First-principles data

According to r2SCAN, Pb3HgS3Se [R3m] has a density of 8.032 g/cm^3, a mean distance to the closest neighbouring atom of 2.927 Å, a unit-cell parameter a of 4.196 Å, a lattice parameter c of 40.58 Å and an average Hg-site bond length (6 nearest neighbors) of 2.832 Å. According to PBEsol, Mg3PbZn2S6 [P1] has a density of 3.809 g/cm^3, a mean distance to the closest neighbouring atom of 2.394 Å, a unit-cell parameter a of 3.847 Å, a unit-cell edge length b of 7.629 Å, a lattice parameter c of 9.516 Å and an average Pb-site bond length (4 nearest neighbors) of 2.811 Å. According to r2SCAN, Ba₉Te₂SeC₉ [P-62m] has a density of 4.716 g/cm^3, a mean distance to the closest neighbouring atom of 2.353 Å, a unit-cell parameter a of 8.143 Å, a lattice parameter c of 10.29 Å and an average first-shell bond length around the Ba site of 3.200 Å. According to PBEsol, CaCuAuGeS₄ [C2] has a density of 5.122 g/cm^3, a mean distance to the closest neighbouring atom of 2.348 Å, a unit-cell parameter a of 8.959 Å, a unit-cell edge length b of 7.292 Å, a lattice parameter c of 6.557 Å and a lattice angle β of the conventional cell of 130.6 degrees. At the PBEsol level, RbBi2NbSe6 [C2/m] shows a density of 5.992 g/cm^3, a mean distance to the closest neighbouring atom of 2.670 Å, a unit-cell parameter a of 16.11 Å, a unit-cell edge length b of 7.046 Å, a lattice parameter c of 11.13 Å and a lattice angle β of the conventional cell of 110.1 degrees. At the r2SCAN level, SnGeSe2 [Fd-3m] shows a density of 5.895 g/cm^3, a mean distance to the closest neighbouring atom of 2.877 Å and a unit-cell parameter a of 11.63 Å. At the PBEsol level, CoAu7 [Fm-3m] (remark: not the ground state) shows a density of 18.19 g/cm^3, a mean distance to the closest neighbouring atom of 2.852 Å, a unit-cell parameter a of 8.067 Å and an average Au-site bond length (12 nearest neighbors) of 2.852 Å. According to r2SCAN, BaSrScFeO₆ [F-43m] (remark: not the ground state) has a density of 5.678 g/cm^3, a mean distance to the closest neighbouring atom of 2.071 Å, a unit-cell parameter a of 7.902 Å and an average Fe-site bond length (6 nearest neighbors) of 1.862 Å. According to PBEsol, HoY₂O₄I [P4/mmm] has a density of 6.351 g/cm^3, a mean distance to the closest neighbouring atom of 2.360 Å, a unit-cell parameter a of 3.910 Å, a lattice parameter c of 9.126 Å and an average Y-site bond length (4 nearest neighbors) of 2.150 Å. According to PBEsol, RePt3 [P63/mmc] has a density of 21.54 g/cm^3, a mean distance to the closest neighbouring atom of 2.690 Å, a unit-cell parameter a of 5.502 Å, a lattice parameter c of 4.537 Å and an average Pt-site bond length (12 nearest neighbors) of 2.765 Å. According to r2SCAN, MgLuCu2 [P4/mmm] has a density of 7.840 g/cm^3, a mean distance to the closest neighbouring atom of 2.793 Å, a unit-cell parameter a of 3.251 Å, a lattice parameter c of 6.542 Å and a min. NN distance for Cu of 2.764 Å. According to r2SCAN, KSbN₂ [Fd-3m] has a density of 3.638 g/cm^3.